According to LC-ωPBE-D3(BJ)/SMD//B3LYP-D4, aqueous Ge–Ge bond scission in the Ge model cluster Ge(GeH3)(OH)2–GeH3 by HF (adduct-free direct pathway, 1 M etchant, 2 added explicit waters) (remark: this method missed its lab check; in ωB97M-V/SMD it lies below a neighboring minimum, so is no barrier from that side) has a relative free energy of the second transition structure (H transfer) at 25 °C, with the sum of the isolated reactants set to zero of 138.3 kJ/mol.

At the ωB97M-V/SMD//B3LYP-D4 level, the aqueous cleavage of the Si-C bond of Si(OH)3-C2H5 (a cluster model of a low-k film, as made or after a plasma) by acid hydrolysis with H3O⁺ (3 further explicit waters, etchant at 1 mol/L, dissociative path) (remark: this method missed its lab check; no saddle was found, so a constrained structure stands in for it; probably too high, as the hydronium must stay beside the bond) shows a Gibbs energy at 25 °C of the second transition state, where the silicon–oxygen bond forms, referenced to infinitely separated reactants of 144.0 kJ/mol.

At the LC-ωPBE-D3(BJ)/SMD//B3LYP-D4 level, the aqueous cleavage of the Hf-O bond of Hf(OH)3-OY(OH)2(H2O) (a cluster model of doped or mixed HfO2) by H3PO4 (3 further explicit waters, etchant at 1 mol/L, a path on which the metal first binds the new group) (remark: this method missed its lab check; in ωB97M-V/SMD it lies below a neighboring minimum, so is no barrier from that side; includes the metal's uptake of water; the metal may hold too few waters; forms with a further bridge, which can be much lower, were left out) shows a relative free energy of the second transition structure (H transfer) at 25 °C, with the sum of the isolated reactants set to zero of -170.0 kJ/mol.

According to r2SCAN-D4/SMD//B3LYP-D4, the rupture of the Si–Cl bond of the post-halogen-etch silicon model cluster SiH(SiH3)2–Cl by HF(aq) (3 added explicit waters, c(etchant) = 1 mol/L, along the associative path) (remark: this method missed its lab check; in ωB97M-V/SMD it lies below a neighboring minimum, so is no barrier from that side) has a relative free energy of the second transition structure (H transfer) at 25 °C, with the sum of the isolated reactants set to zero of -1.5 kJ/mol.